GaN:La (16.7 cat%), layered hexagonal structure with the layers fixed flat, clamped to the wurtzite phase's (0001) plane at +1% biaxial strain, one quasi-random Ga40La8N48 cell / r²SCAN+rVV10 / average Bader charge of Ga: 1.62 e / average Bader charge of La: 1.87 e / average Bader charge of N: -1.67 e
layered hexagonal (held flat) GaN with Zn on 2.08% of the cation sites and O on 2.08% of the anion sites, stress-free, one quasi-random Ga47ZnN47O cell / r²SCAN+rVV10 / average Bader charge of Ga: 1.71 e / average Bader charge of Zn: 1.19 e / average Bader charge of N: -1.71 e / average Bader charge of O: -1.36 e